Computed values

DFT-r2SCAN gives a (110) slab of CuPd5Te8 in F-43m, No. 216 an E_surf of 0.5 J/m².

DFT-r2SCAN predicts that a (11-2) slab of TiTaMo in C2/m, No. 12 has an E_surf of 2.5 J/m².

DFT-r2SCAN predicts that a (111) slab of CuPt5S8 in F-43m, No. 216 (alternative termination) has an E_surf of 0.7 J/m².

DFT-r2SCAN gives the (20-21) surface of CaCu5-type YFe5 in P6/mmm an E_surf of 2.0 J/m².

r2SCAN+rVV10 gives a (10-14) slab of Y2AsO in R-3m, No. 166 an E_surf of 0.8 J/m².

DFT-r2SCAN predicts that the (30-31) surface of Zr3Al in P63/mmc has an E_surf of 1.8 J/m².

DFT-r2SCAN predicts that a (110) slab of TiMnFe4 in F-43m, No. 216 has an E_surf of 2.3 J/m².

r2SCAN+rVV10 gives a (112) slab of Ga2GeSe in I-42d, No. 122 an E_surf of 0.9 J/m².

DFT-r2SCAN predicts that a (0001) slab of Ta3GeC2 in P6_3/mmc, No. 194 has an E_surf of 1.9 J/m².

DFT-r2SCAN predicts that a (01-15) slab of LiMgF3 in R3c, No. 161 has an E_surf of 0.9 J/m².

r2SCAN+rVV10 gives a (010) slab of HfTi3O8 in P-1, No. 2 an E_surf of 1.3 J/m².

r2SCAN+rVV10 predicts that a (100) slab of LiTlHPO3 in C2, No. 5 has an E_surf of 0.1 J/m².

DFT-r2SCAN gives the (100) surface of HoPd5Si in P4/mmm an E_surf of 1.8 J/m².

DFT-r2SCAN predicts that a (01-11) slab of Pt2Au in P-3m1, No. 164 has an E_surf of 1.4 J/m².

DFT-r2SCAN gives a (103) slab of antiferrodistortive STO an E_surf of 1.2 J/m².

r2SCAN+D4 gives a (10-11) slab of 1T-silicon ditelluride in P-3m1, No. 164 an E_surf of 0.2 J/m².

DFT-r2SCAN gives a (123) slab of AgCuCdSnSe4 in I-4, No. 82 an E_surf of 0.4 J/m².

DFT-PBEsol gives the (21-30) surface of Zr5NiSn3 in P63/mcm (no spin) an E_surf of 1.7 J/m².

DFT-r2SCAN gives a (112) slab of chalcopyrite-type zinc tin phosphide (remark: may be polar) an E_surf of 1.0 J/m².

r2SCAN+rVV10 gives the (010) surface of Dy3S2Cl5 in Pnma an E_surf of 0.3 J/m².

DFT-r2SCAN gives the (201) surface of ZrCuSi in Pnma an E_surf of 2.1 J/m².

DFT-r2SCAN predicts that a (103) slab of Ta2W in I4/mmm, No. 139 has an E_surf of 2.9 J/m².

DFT-r2SCAN gives a (100) slab of Mg3Al4Rh(HPO4)4(PO4)4·8H2O in P1, No. 1 (remark: may be polar) an E_surf of 0.7 J/m².

DFT-r2SCAN gives a (10-17) slab of LiNbO3-type zinc metagermanate an E_surf of 1.3 J/m².